Computed values

La6MgNi2 in Immm was studied in r2SCAN, where its DOS at EF equals 0.82 per eV per atom.